crystal, space group, system, theory, result
Sr2SnSb2, P4/mbm, -, r2SCAN, DOS within ~0.4 eV of EF 0.512 states/eV per atom
Y8CoIn3, P6_3mc, "neutral Y vacancy (site 4 of 4), 24 atoms per supercell", vdW-DF3-opt1, calculated gap between the highest occupied and lowest unoccupied levels 0.000 eV
RbO4I(001) surface, I4_1/a, 12.9 Å thin film, HSEsol, CBM depth below vacuum 4.30 eV
GeSi15, R3, "neutral Si vacancy (site 1 of 7), 32 atoms per supercell", PBEsol, DOS within ~0.4 eV of EF 0.192 states/eV per atom
La2RuCo3, P63/mmc, -, r2SCAN, V/N 16.5 A^3/atom
Zr6Pb2O, P4/mnc, -, PBEsol, DOS within ~0.4 eV of EF 0.736 states/eV per atom
Ga2Al2As3Sb, P3m1, "Be dopant on an Al site (site 2 of 2), 1/8 substitution", PBEsol, calculated gap between the highest occupied and lowest unoccupied levels 0.000 eV
TaW2Mo4(010) surface, Cm, 4.7 Å thin film, PBEsol, surface formation energy 3.85 J/m2